| Formula | Space group | Case | Method | H⁺ formation energy at the hydrogen donor level [eV] |
|---|---|---|---|---|
| phenakite-type Li₂MoO₄ | - | interstitial hydrogen atom | derived from HSE06, and from the study of a defect (r²SCAN, against HSE06's band edges) | 1.92 |
| rock-salt SrO | - | interstitial hydrogen atom | derived from HSE06, and from the study of a defect (r²SCAN, against HSE06's band edges) | 2.10 |
| bixbyite In2O3 | Ia-3 | interstitial H | derived from HSE06, and from a hydrogen-like model (on r²SCAN's band mass), and from the study of a defect (r²SCAN, against HSE06's band edges) | 0.81 |